With SevenNet-l3i5 (machine-learned potential), we obtain for Ca2Cu3Ga in R-3m an E_f of -0.23 eV per atom.
Calculations on Zr₃NbCN₃ in Amm2 with HSE06 yield an E_f of -1.49 eV per atom.
With r2SCAN+D3(BJ), we obtain for C₁₃H₁₀P₄O₅ in C2 an E_f of -0.32 eV per atom.
Calculations on Sr₄TeSe₃ in I4/mmm with LDA (remark: doubtful: it includes the strain energy of another functional's geometry) yield an E_f of -2.10 eV per atom.
With mBEEF, we obtain for ZrScTi2Ni8Al4 in I4/mmm (remark: doubtful: it includes the strain energy of another functional's geometry) an E_f of -0.69 eV per atom.
Calculations on Ag₂PbSe₃ in Cmc2₁ with r²SCAN (remark: doubtful: it includes the strain energy of another functional's geometry) yield an E_f of -0.17 eV per atom.
Calculations on Pd₆CuIn₂ in C2/m with PBEsol yield an E_f of -0.37 eV per atom.
With HSE06, we obtain for Zr6WSb2 in P-62m an E_f of -0.47 eV per atom.
Calculations on Ca₂LaAg₂Al₇ in R3̄m with AM05 (remark: doubtful: it includes the strain energy of another functional's geometry) yield an E_f of -0.37 eV per atom.
Calculations on Sn₃Hg₃Se₂Te₄ in C2/m (C2/m configuration, 33% heteroatomic pairs) with vdW-DF-C09 (remark: doubtful: it includes the strain energy of another functional's geometry) yield an E_f of -0.27 eV per atom.
Calculations on VRuPd₂ in P4/mmm with RPA@PBEsol (remark: doubtful: it includes the strain energy of another functional's geometry) yield an E_f of -0.16 eV per atom.
With vdW-DF, we obtain for Al₇P₂As₂Sb₃ in R3m (remark: doubtful: it includes the strain energy of another functional's geometry) an E_f of -0.47 eV per atom.
Calculations on Ti₂InGe in P4/mmm with PET-OMat-S (machine-learned potential) yield an E_f of -0.31 eV per atom.
Calculations on Fe₅Ga₇ in I4mm with MS-PBEl (remark: doubtful: it includes the strain energy of another functional's geometry) yield an E_f of -0.06 eV per atom.
Calculations on Pt3AgZn2 in P4/mmm with LDA yield an E_f of -0.39 eV per atom.
With r²SCAN, we obtain for Hf₄SnC₂As in P6̄m2 an E_f of -1.02 eV per atom.
With PBEsol, we obtain for Li₂TaBiO₆ in R3 an E_f of -2.03 eV per atom.
With r²SCAN, we obtain for PdSnS₂Te in C2/m (remark: doubtful: it includes the strain energy of another functional's geometry) an E_f of -0.38 eV per atom.
With PBEsol, we obtain for CaMgGa2Al in I-4m2 an E_f of -0.37 eV per atom.
Calculations on Ba₃NdZn₄ in P4/mmm with mBEEF (remark: doubtful: it includes the strain energy of another functional's geometry) yield an E_f of -0.16 eV per atom.
With rVV10, we obtain for BSeS in P-1 an E_f of -0.25 eV per atom.
Calculations on InBSb2 in P3m1 with SOGGA11 yield an E_f of 0.34 eV per atom.
With optPBE-vdW, we obtain for TaCo₈ in I4/mmm (FM state) (remark: doubtful: it includes the strain energy of another functional's geometry) an E_f of -0.02 eV per atom.
Calculations on KBa₂BiO₅ in Immm with r²SCAN yield an E_f of -2.05 eV per atom.